Calculated properties

Ga7AlAs8 (F-43m), Mo on Al's site, an ordered alloy, with the pure elements as reservoirs by rev-vdW-DF2 with HSE06 band edges (remark: not checked against measurements) -> formation energy with Fermi level in mid gap 3.21 eV, most stable charge with Fermi level in mid gap 1 e
oxygen vacancy with 2 added fluorine atoms near the interface of Al2O3 deposited on 4H-SiC(0001), 0.8 Å inside the amorphous Al2O3 layer from interface 1, which it forms with the Si face ((0001)) of 4H-SiC by HISS (remark: one site in one model; shallow levels aren't counted; includes a wider rearrangement of the stack) -> stable charge across the gap of 4H-SiC 0.00 e
reaction HfCpCl3* → Hf(cyclo[CCHCHCHCH])Cl3* + H* on Si-terminated HfSi(210) (axes b < c < a) by harmonic transition-state theory on r²SCAN+rVV10//rev-vdW-DF2 (remark: the same calculation in rev-vdW-DF2 missed its lab check on barriers; the barrier may be too low, as DFT didn't follow the whole path) -> log10 of the forward rate constant in s⁻¹ (200 °C) 5.2, log10 of the forward rate constant in s⁻¹ (300 °C) 6.6, log10 of the forward rate constant in s⁻¹ (400 °C) 7.6, log10 of the reaction probability per collision from the gas (300 °C) 0.0
bilayer of MoSiGeN4 (N-Si-N-Mo-N-Ge-N from the bottom) on MoSi2N4 in AbBcBbA BcCaCcB stacking, registry given bottom first, anions in caps, strained to a shared lattice constant a by DFT-LDA (remark: not checked against measurements) -> interlayer spacing between the facing atomic planes 2.993 Å, electrostatic potential step (vacuum above minus below) -418.1 mV, interlayer shear mode of rigid layers 16.5 cm-1, interlayer breathing mode of rigid layers 26.8 cm-1
aqueous H2O2–NH3 oxidation of the Ge–H bond of GeH2(SiH3)–H as a molecular model of SiGe, 3 more explicit waters, c(etchant) = 1 mol/L, etchant preassembled, oxidation in one step by LC-ωPBE-D3(BJ)/SMD//B3LYP-D4 (remark: this method missed its lab check; the change with temperature is unreliable; B3LYP-D4 and ωB97M-V disagree, so the saddle may be misplaced; ωB97M-V's barriers for Ge and SiGe are far above those from measured etch rates) -> log10 of the Eyring rate per bond in s⁻¹ (80 °C, 1 mol/L of preassociated etchant) -15.3
gaseous SiCpMe3, name: (cyclopentadienyl)trimethylsilane by G0W0@ωB97X-D3(BJ)//ωB97X-D3(BJ) (remark: not checked against measurements) -> binding energy of occupied level 15 (counted from the highest, with levels of like energy grouped) 21.9 eV, binding energy of occupied level 16 (counted from the highest, with levels of like energy grouped) 22.0 eV, binding energy of occupied level 17 (counted from the highest, with levels of like energy grouped) 22.3 eV, binding energy of occupied level 18 (counted from the highest, with levels of like energy grouped) 23.0 eV, binding energy of occupied level 19 (counted from the highest, with levels of like energy grouped) 26.3 eV
the reaction HCN* → CH* + N* on Si/Ti-terminated Ti5Si3(0001) by optB88-vdW//rev-vdW-DF2 (remark: not checked against measurements; the program warned about an electronic state; an adsorbed atom has sunk below the surface) -> reaction energy (each species adsorbed separately) -2.29 eV
amorphous SiO2 with a surface OH density of 4.1 nm⁻², band of the Si-O stretch of OH bonded to Si (the higher in wavenumber of 2 such; one mode per cell) at the reacting site before the step O-H* + O-HfBr3* → (O)2HfBr2* + HBr (earlier: HfBr4 binds at O-H and loses Br as HBr), cell covering 1.5 square nanometres by GGA-PBEsol (remark: such values missed their lab check in r2SCAN+rVV10; one small patch, and a learned potential made the glass) -> harmonic wavenumber 1040 cm-1
O vacancy with added F near the interface of monoclinic HfO2(001) on amorphous SiO2, distance to interface 1 = 0.7 Å, in m-HfO2 by HSE (remark: one site in one model; its rebonding leaves an atom further out short of a bond; not checked against measurements) -> binding energy (positive if bound) relative to interstitial F 3.4 Å into the monoclinic HfO2 (Fermi level at the CBM of monoclinic HfO2) 2.32 eV
threefold-coordinated Ge atom with one dangling bond and three Ge neighbours, near the interface between HfO2 and Ge(001), 0.7 Å into the Ge from interface 2, the lower (001) face of Ge against HfO2, total charge 0, reaction: Ge-H → bare Ge + H in a nearby bond by r²SCAN (remark: one path at one site in one model; only H's modes are counted; not checked against measurements) -> zero-point correction to the forward barrier (with hydrogen) -0.053 eV, zero-point correction to the forward barrier (with deuterium) -0.037 eV, zero-point correction to the reverse barrier (with hydrogen) -0.054 eV, zero-point correction to the reverse barrier (with deuterium) -0.038 eV, zero-point correction to the reaction energy (with hydrogen) 0.002 eV, zero-point correction to the reaction energy (with deuterium) 0.001 eV
wurtzite AlN (P63mc), Ta on Al's site, charge 0, spin 1, about C3v symmetry, nucleus: N with 3 Al at 1.86 to 1.89 Å and 1 Ta at 2.04 Å, 2.04 Å from the atom with the most spin, mean of 3 alike by DD-PBE0 on HSE06 geometries -> isotropic ¹⁴N hyperfine coupling a -1.32 MHz, axial ¹⁴N hyperfine coupling b (A∥ = a + 2b) 1.31 MHz, quadrupole coupling eQVzz/h of ¹⁴N 0.53 MHz, net spin on the atom (in its Voronoi cell) 0.084 electrons
a rearranged form of bare monoclinic ZrO2(001), after replacing 5.6 O per nm² by 2 Br each, 1.07 nm² cell by HSE06//r²SCAN+rVV10 (remark: a rebuilt layer, which a real surface needn't reach) -> shift of the vacuum level from the unmodified surface (against the potential deep in the slab) 0.70 eV
amorphous GaF3, ligand transfer F* + Hacac → acac* + HF, which hands acac to a top Ga atom (originally bonded to 5 F), simulation cell with a 1.39 nm² cross-section parallel to the surface by transition-state theory on HSE06-D3(BJ)//r²SCAN+rVV10 (remark: r2SCAN+rVV10 missed its lab check on barriers; a lower path may exist; one site of one small amorphous model; the products lie above the transition state) -> log10 of the rate constant of crossing the barrier in s⁻¹ (from the adsorbed state, 150 °C) 2.8, log10 of the rate constant of crossing the barrier in s⁻¹ (from the adsorbed state, 250 °C) 4.7, log10 of the rate constant of crossing the barrier in s⁻¹ (from the adsorbed state, 350 °C) 6.0
pristine Pt(111), O atom (bonded to H and C, and to Pt of the surface) of intact adsorbed EtOH, surface coverage 0.94 nm⁻² by RPBE ΔSCF on r²SCAN+rVV10 geometries (remark: not checked against measurements) -> core-level O 1s binding-energy shift (relative to O bonded to H and C in gaseous EtOH, after adding the adsorbate-free surface's work function) -0.94 eV
incoming H atom adsorbed on Rh(211) with 5.6 CO per nm² already on the surface, 1.07 nm² of surface per periodic cell by RPBE//rev-vdW-DF2 (remark: the same calculation in rev-vdW-DF2 missed its lab check on clean surfaces) -> formation energy (against H2(g)) -0.15 eV, change in adsorption energy from the clean surface (positive if weaker) 0.28 eV
Hf(HPO4)(H2PO4)(OH)3(H2O)²⁻ ion in water solution, distorted octahedral, singlet, ligand bound by 2 phosphoryl O, protonated at phosphoryl O ×3; ligand, in any protonation state: phosphate by B3LYP-D4/C-PCM with no outer waters -> highest harmonic wavenumber 3854 cm-1
trinickel silicide (#221), ordered fcc (L1_2), tensile axis ∥ [100], σ_ij = 0 except for the axial component by r²SCAN (remark: run without spin, though a magnetic state lies lower at the highest stress; past the first instability in r2SCAN) -> true tensile stress (at 20% tensile strain) 39.5 GPa, true tensile stress (at 22.5% tensile strain) 41.5 GPa, true tensile stress (at 25% tensile strain) 43.0 GPa, true tensile stress (at 27.5% tensile strain) 43.5 GPa, true tensile stress (at 30% tensile strain) 43.6 GPa, true tensile stress (at 32.5% tensile strain) 43.4 GPa
c-boron nitride, C-vacancy pair (C(B)–V(B)), charge +1, spin 3/2, about Cs symmetry, nucleus: B with 4 N at 1.53 to 1.57 Å, 3.08 Å from the atom with the most spin, mean of 2 alike by DD-PBE0 on HSE06 geometries (remark: the sign means little, as η is near 1) -> quadrupole coupling eQVzz/h of ¹¹B 0.23 MHz
hydroxylated monoclinic HfO2(001), with 7.6 bridging OH per nm², then modified (added HF: 5.7 per nm²), recoil ejection of HfF from the surface, 13.02 eV kick of the HfF group as a whole away from the surface along its normal, attached through 5 Hf-O and 1 Hf-F bonds, Hf 1.93 Å below the topmost atom, 1.06 nm² cell at 0 K, one trajectory, fragment = kicked atoms with any co-departing ligands, minus dropped ones by r²SCAN molecular dynamics (remark: may be off, as the trajectory didn't conserve energy well) -> greatest force pulling the departing fragment back 5.71 eV/Å, rise of the departing fragment at the greatest force 0.56 Å
ZrB2 (P6/mmm), interstitial O, under 1 bar each of H2O and H2, if no compound forms by r²SCAN+rVV10 on rescaled r²SCAN geometries (remark: not checked against measurements) -> log10 of the solubility in O atoms per host atom (100 °C) -50.0, log10 of the solubility in O atoms per host atom (400 °C) -28.7, log10 of the solubility in O atoms per host atom (800 °C) -18.6
GaAlAs2 (space group P-4m2) with 12.5% of the Al atoms replaced by Cd (1.4×10²¹ cm⁻³), ordered alloy, neutral dopants in a periodic supercell, undoped r2SCAN lattice parameters, without SOC by LAK on r²SCAN geometries (remark: the same calculation in HSE06 missed its lab check; the mass is rough, as the band is strongly mixed) -> optical effective mass of the holes 0.553 m_e, unscreened plasma energy 1.85 eV
a-InGaZnO (In:Ga:Zn = 2:1:2), O atom (bonded to 1 In and 2 Zn; to 2 In and 2 Zn without the defect; 3.78 Å from the defect) at an O vacancy holding two H (charge +2; as one H on metal and a hydroxyl; the missing O was bonded to 3 In and 1 Zn; nearest metals Zn at 1.9 Å, In at 2.1 Å, In at 2.2 Å, Ga at 3.7 Å and In at 3.8 Å) by r²SCAN (remark: such values missed their lab check; a learned potential made the glass; the sign means little, as η is near 1) -> quadrupole coupling C_Q of ¹⁷O -3.49 MHz, field-gradient asymmetry η 0.93
unsupported (-111) nanosheet comprising 6 cationic layers of m-HfO2 (P21/c), 2 × H2O on each surface, 2 La replacing Hf with 1 O vacancy per 44 Å², dopants in cation layer 1 by one-shot HSE06 on r²SCAN+rVV10 orbitals and geometries (remark: not checked against measurements; includes a lasting rearrangement of the host; sensitive to the arrangement of H; the k-mesh can miss a band edge) -> ionisation energy (face near the dopants) 6.99 eV, ionisation energy (far face) 7.29 eV, electron affinity (face near the dopants) 1.16 eV, electron affinity (far face) 1.45 eV, calculated band gap (counting any surface states) 5.84 eV
aqueous-phase Ge–O bond-breaking reaction between HF and GeH3-OH, 3 additional explicit water molecules, 1 M etchant, associative mechanism by ωB97M-V/SMD//B3LYP-D4 (remark: this method missed its lab check) -> electronic energy of the product complex relative to the separated reactants -37.2 kJ/mol
clean C54-TiSi2(001), C atom (bonded to H, O and 2 C; one of 4 alike) of intact adsorbed Ti(OiPr)4, surface coverage 0.64 nm⁻² by RPBE ΔSCF on r²SCAN+rVV10 geometries (remark: not checked against measurements; the thin slab distorts; the surface is metastable, as it has a lower form) -> core-level C 1s binding-energy shift (relative to C bonded to H, O and 2 C in gaseous Ti(OiPr)4, after adding the adsorbate-free surface's work function) -1.61 eV
adsorbate-free Si(100) with buckled Si-Si dimers in a p(2×2) arrangement, C atom (in C12H29N3Ta; bonded to 3 H and C; 4.4 Å above the adsorbate-free surface's top heavy atom; one of 5 alike) of reacted Ta(NtBu)(NEt2)3 (split into C12H29N3Ta (on Si) and C4H10N (on Si)), surface coverage 0.42 nm⁻² by r²SCAN+rVV10 (remark: other products may be lower) -> bond length C-H 1.09 Å, bond length C-C 1.52 Å
amorphous oxide of In and Ga in the atomic ratio 1:2, O atom (bonded to 1 In and 2 Ga at 1.86 to 2.21 Å), melt-quench model no. 7, without defects by HSE06 on r²SCAN geometries (remark: such values missed their lab check; a learned potential made the glass) -> quadrupole coupling C_Q of ¹⁷O 4.21 MHz
GeO2/Ge(001) interface, Ge atom (bonded to 4 Ge at 2.45 to 2.46 Å; 8.4 Å into the Ge from the interface) in a stack by HSE06 ΔSCF (remark: atoms' shifts narrowly missed their lab check; one small model of the interface) -> core-level Ge 2p binding-energy shift (relative to the mean line inside the Ge) 0.00 eV
cleavage of SiH2Cl2* into SiH2Cl* + Cl* on a NbSi2(10-12) slab terminated by Si and pre-covered by 7.8 CH3O per nm², 1.53 nm² of surface per periodic cell by optB88-vdW//rev-vdW-DF2 (remark: the same calculation in rev-vdW-DF2 missed its lab check on clean surfaces' barriers; the surface itself rearranges; the layer rearranges into a higher form than its reference, and a lower one may exist; only an estimate, as no saddle converged; further bonds break past the saddle) -> reverse activation barrier from the separately adsorbed products 1.23 eV, energy of the transition state relative to the gas-phase reactant 1.34 eV
water attack that cleaves the W–N bond of the oxidized tungsten nitride surface model WO2(OH)-NHWO2OH in an aqueous medium, extra explicit H2O: 3, medium: pure water, reaction: hydrolysis by ωB97M-V/SMD//B3LYP-D4 (remark: this method missed its lab check; includes the metal's uptake of water; the metal may hold too few waters; forms with a further bridge, which can be much lower, were left out) -> Gibbs energy of the reactant complex relative to the separated reactants (25 °C) -56.7 kJ/mol, Gibbs energy of the transition state relative to the separated reactants (W-N breaks, 25 °C) -29.8 kJ/mol, Gibbs energy of the product complex relative to the separated reactants (25 °C) -103.0 kJ/mol
an As vacancy near the interface of pseudomorphic In0.5Ga0.5P on GaAs(001), 4.9 Å into the GaAs from interface 1, at a site bonded to 4 Ga by HSE (remark: one site in one model; a metastable level; this method missed its lab check) -> vertical level above valence band of GaAs (charge +3 to +2) 0.42 eV, relaxation energy after the vertical transition (charge +3 to +2) 0.34 eV, vertical level above valence band of GaAs (charge +2 to +3) -0.37 eV, relaxation energy after the vertical transition (charge +2 to +3) 0.45 eV, mass-weighted displacement ΔQ between the charge states (+3/+2) 5.4 amu^½ Å
transition state of the gas-phase reaction RuCp2 + Si(NH2)(OSiH3)3 → Ru(NH2)Cp + Si(OSiH3)3(cyclo[CHCHCHCHCH]), singlet path, step 1 of 2; second reactant: a molecular model of an amino group on oxide; surface modeled: silicon oxynitride by ωB97X-D3(BJ) (remark: another of the model's groups binds in the highest saddle, which may lie too low) -> magnitude of the imaginary frequency 173 cm-1, total Hirshfeld charge on the first reactant's atoms 0.24 e